Simulation summary

r2SCAN+rVV10//rev-vdW-DF2 run on CH3 adsorbed on the I-precovered Al-terminated θ-CuAl2(001) surface (6.8 I atoms/nm²), slab cell with a surface area of 1.46 nm² (remark: the same calculation in rev-vdW-DF2 missed its lab check on clean surfaces; the surface itself rearranges) finished: Ead (negative = bound) = -1.41 eV, change in adsorption energy relative to the clean surface (positive = weaker binding) = 0.70 eV